First-principles data

β-Ga$_2$O$_3$ (space group C2/m), Zr on the Ga site neighboring Zn on the Ga site, charge +1, spin 1/2, on the Ga site with 4 O at a mean 1.84 Å and the Ga site with 6 O at a mean 2.00 Å, about C1 symmetry, nucleus: Ga with 4 O at 1.83 to 1.87 Å, 3.19 Å from the atom with the most spin / r²SCAN on HSE06 geometries (remark: the isotropic part lacks core polarization; in a test radical the isotropic part was over 25% off the all-electron value) / isotropic ⁶⁹Ga hyperfine coupling a: -35.2 MHz / axial ⁶⁹Ga hyperfine coupling b (A∥ = a + 2b): 0.80 MHz
wurtzite GaN (space group P6$_3$mc), Sc on the Ga site neighboring Mn on the Ga site, charge +2, spin 1, about Cs symmetry, nucleus: Ga with 4 N at 1.92 to 2.04 Å, 3.2 Å from the atom with the most spin, mean of 2 alike / PBEsol on HSE06 geometries (remark: the isotropic part lacks core polarization) / isotropic ⁶⁹Ga hyperfine coupling a: 23.1 MHz / axial ⁶⁹Ga hyperfine coupling b (A∥ = a + 2b): 2.38 MHz